DFT results

| compound | symmetry | method | net magnetic moment [μB per atom] |
|---|---|---|---|
| Cs2UNp2Se6 | C2/m | r²SCAN+rVV10 | 0.0 |